rhombohedral H3 Mn7 Nb2 Ta4 (space group No. 155) by r2SCAN => maximum on-site magnetic moment 3.12 Bohr magnetons, magnetisation μ_0M 0.00 T, abs(P(E_F)) 0.00 %
orthorhombic Mo2 O6 Sn1 (space group No. 65) by r2SCAN+U+rVV10 (remark: the magnetic order is undecided) => maximum on-site magnetic moment 1.20 Bohr magnetons, magnetisation μ_0M 0.00 T, abs(P(E_F)) 0.00 %, energy advantage of parallel spin alignment over the best alternative arrangement 0.0 meV per magnetic atom
triclinic Au2 Mo1 O6 Ru1 (space group No. 1) by r2SCAN => maximum on-site magnetic moment 1.32 Bohr magnetons, magnetisation μ_0M 0.07 T, abs(P(E_F)) 34 %, energy advantage of parallel spin alignment over the best alternative arrangement -48 meV per magnetic atom
Cr2Si (space group P42/mmc) by r2SCAN+rVV10 => maximum on-site magnetic moment 1.32 Bohr magnetons, magnetisation μ_0M 0.00 T, abs(P(E_F)) 0.00 %, energy advantage of parallel spin alignment over the best alternative arrangement -16.1 meV per magnetic atom
monoclinic C9 Ga9 Mn12 Nb4 Zr2 (space group No. 12) by PBEsol (remark: the magnetic order is undecided) => maximum on-site magnetic moment 0.61 Bohr magnetons, magnetisation μ_0M 0.00 T, abs(P(E_F)) 0.00 %, energy advantage of parallel spin alignment over the best alternative arrangement -2 meV per magnetic atom
trigonal C2 Cu1 Ni2 (space group No. 164) by r2SCAN (remark: the magnetic order is undecided) => maximum on-site magnetic moment 0.82 Bohr magnetons, magnetisation μ_0M 0.33 T, abs(P(E_F)) 67 %, energy advantage of parallel spin alignment over the best alternative arrangement 0.0 meV per magnetic atom
monoclinic Fe1 O6 Se2 Sn1 (space group No. 4) by r2SCAN+U+rVV10 (remark: the magnetic order is undecided) => maximum on-site magnetic moment 3.47 Bohr magnetons, magnetisation μ_0M 0.00 T, energy advantage of parallel spin alignment over the best alternative arrangement 0.0 meV per magnetic atom
NiNb6S8 (space group P-3) by r2SCAN+rVV10 (remark: the magnetic order is undecided) => maximum on-site magnetic moment 1.30 Bohr magnetons, magnetisation μ_0M 0.00 T, abs(P(E_F)) 0.00 %, energy advantage of parallel spin alignment over the best alternative arrangement -1 meV per magnetic atom
triclinic Hf1 Nb2 O5 (space group No. 2) by r2SCAN (remark: the magnetic order is undecided) => maximum on-site magnetic moment 0.42 Bohr magnetons, magnetisation μ_0M 0.05 T, abs(P(E_F)) 43 %, energy advantage of parallel spin alignment over the best alternative arrangement 0.0 meV per magnetic atom
monoclinic Bi1 Co2 Se5 Y1 (space group No. 11) by r2SCAN+rVV10 => maximum on-site magnetic moment 2.32 Bohr magnetons, magnetisation μ_0M 0.00 T, abs(P(E_F)) 0.00 %, energy advantage of parallel spin alignment over the best alternative arrangement -121 meV per magnetic atom
orthorhombic Hf1 Mn1 Sn2 (space group No. 58) by r2SCAN => maximum on-site magnetic moment 3.69 Bohr magnetons, magnetisation μ_0M 0.50 T, abs(P(E_F)) 6 %, energy advantage of parallel spin alignment over the best alternative arrangement 12 meV per magnetic atom
Y12Fe2Ru3Pb (space group Immm) by r2SCAN => maximum on-site magnetic moment 2.17 Bohr magnetons, magnetisation μ_0M 0.09 T, abs(P(E_F)) 15 %, energy advantage of parallel spin alignment over the best alternative arrangement 19 meV per magnetic atom
double perovskite Ca2FeSbO6 by r2SCAN+U => maximum on-site magnetic moment 4.02 Bohr magnetons, magnetisation μ_0M 0.00 T, energy advantage of parallel spin alignment over the best alternative arrangement -23 meV per magnetic atom
monoclinic F5 Ga1 Ni1 (space group No. 5) by r2SCAN+U => maximum on-site magnetic moment 1.75 Bohr magnetons, magnetisation μ_0M 0.00 T, energy advantage of parallel spin alignment over the best alternative arrangement -15 meV per magnetic atom
tetragonal La1 O6 Re1 Ta1 (space group No. 118) by r2SCAN => maximum on-site magnetic moment 1.14 Bohr magnetons, magnetisation μ_0M 0.00 T, energy advantage of parallel spin alignment over the best alternative arrangement -224 meV per magnetic atom
Na9Li4Fe3Zr3Ti5O27 (space group P1) by r2SCAN => maximum on-site magnetic moment 3.54 Bohr magnetons, magnetisation μ_0M 0.00 T, energy advantage of parallel spin alignment over the best alternative arrangement -407 meV per magnetic atom
hexagonal Mg1 N4 V3 (space group No. 194) by r2SCAN (remark: the magnetic order is undecided) => maximum on-site magnetic moment 0.10 Bohr magnetons, magnetisation μ_0M 0.05 T, abs(P(E_F)) 29 %, energy advantage of parallel spin alignment over the best alternative arrangement 0.0 meV per magnetic atom
monoclinic Ca1 O5 Ru1 (space group No. 14) by r2SCAN => maximum on-site magnetic moment 0.55 Bohr magnetons, magnetisation μ_0M 0.00 T, energy advantage of parallel spin alignment over the best alternative arrangement -19 meV per magnetic atom
hexagonal Co1 Rh2 (space group No. 194) by r2SCAN => maximum on-site magnetic moment 2.21 Bohr magnetons, magnetisation μ_0M 0.00 T, abs(P(E_F)) 0.00 %, energy advantage of parallel spin alignment over the best alternative arrangement -18 meV per magnetic atom
monoclinic Cr4 P3 Sb2 (space group No. 6) by r2SCAN+rVV10 (remark: the magnetic order is undecided) => maximum on-site magnetic moment 2.92 Bohr magnetons, magnetisation μ_0M 0.11 T, abs(P(E_F)) 2 %, energy advantage of parallel spin alignment over the best alternative arrangement -77 meV per magnetic atom
cubic Au3 Ta1 (space group No. 221) by r2SCAN+rVV10 => maximum on-site magnetic moment 1.05 Bohr magnetons, magnetisation μ_0M 0.00 T, abs(P(E_F)) 0.00 %, energy advantage of parallel spin alignment over the best alternative arrangement -30.9 meV per magnetic atom
orthorhombic Al1 Cr2 La2 N5 (space group No. 65) by r2SCAN => maximum on-site magnetic moment 1.99 Bohr magnetons, magnetisation μ_0M 0.00 T, abs(P(E_F)) 0.00 %, energy advantage of parallel spin alignment over the best alternative arrangement -85 meV per magnetic atom
hexagonal B1 Fe1 Ir2 (space group No. 194) by r2SCAN => maximum on-site magnetic moment 3.25 Bohr magnetons, magnetisation μ_0M 0.84 T, abs(P(E_F)) 40 %, energy advantage of parallel spin alignment over the best alternative arrangement 71 meV per magnetic atom
monoclinic Fe1 O6 Rh1 S1 (space group No. 11) by r2SCAN+U+rVV10 (remark: the magnetic order is undecided) => maximum on-site magnetic moment 3.87 Bohr magnetons, magnetisation μ_0M 0.18 T, abs(P(E_F)) 100 %, energy advantage of parallel spin alignment over the best alternative arrangement -17 meV per magnetic atom
orthorhombic Ag1 Bi3 Ca1 Rh1 Ti1 (space group No. 25) by r2SCAN => maximum on-site magnetic moment 0.85 Bohr magnetons, abs(P(E_F)) 5 %
NiSn2O5 (space group Cc) by r2SCAN+U+rVV10 => maximum on-site magnetic moment 1.69 Bohr magnetons, magnetisation μ_0M 0.00 T, energy advantage of parallel spin alignment over the best alternative arrangement -1 meV per magnetic atom
orthorhombic Ge1 Li2 Mn2 Te5 (space group No. 36) by r2SCAN => maximum on-site magnetic moment 4.33 Bohr magnetons, magnetisation μ_0M 0.00 T, energy advantage of parallel spin alignment over the best alternative arrangement -58.4 meV per magnetic atom
VCoSb (space group F-43m) by r2SCAN+rVV10 => maximum on-site magnetic moment 1.50 Bohr magnetons, magnetisation μ_0M 0.24 T, abs(P(E_F)) 100 %; vs measured: saturation moment per atom 0.06 μB (C1_b half-Heusler)
tetragonal Co2 Ni1 P1 (space group No. 82) by r2SCAN+rVV10 (remark: the magnetic order is undecided) => maximum on-site magnetic moment 1.78 Bohr magnetons, magnetisation μ_0M 0.31 T, abs(P(E_F)) 17 %, energy advantage of parallel spin alignment over the best alternative arrangement -3.5 meV per magnetic atom
LiBa2Ti5O13 (space group Cm) by r2SCAN+U (remark: the magnetic order is undecided) => maximum on-site magnetic moment 0.47 Bohr magnetons, magnetisation μ_0M 0.04 T, energy advantage of parallel spin alignment over the best alternative arrangement 0.0 meV per magnetic atom
MgCo (space group Fd-3m) by r2SCAN => maximum on-site magnetic moment 1.99 Bohr magnetons, magnetisation μ_0M 0.61 T, abs(P(E_F)) 51 %, energy advantage of parallel spin alignment over the best alternative arrangement 63 meV per magnetic atom
Fe2Ga3Al5 (space group P21) by r2SCAN => maximum on-site magnetic moment 0.96 Bohr magnetons, magnetisation μ_0M 0.01 T, abs(P(E_F)) 6 %